Calculated properties

formula & case & method & remark & closest W···O contact, W of the molecule to O of an inhibitor [Å] & z(W, precursor) − z(top heavy atom, undisturbed layer) [Å] & Bader net charge of the adsorbate [e] \\
\hline
a-Al2O3 slab with 7.2 surface OH per nm² & WF6 adsorbed on a full inhibitor layer of acetic acid (bound by AcOH + OH* → C2H3O2* + H2O; 5.4 per nm²), surface cell area 1.11 nm² & r²SCAN+rVV10 & one patch of a glass that a learned potential made; the reference layer relaxed to a lower form; the slab has a lower form & 2.22 & 1.4 & -0.18 \\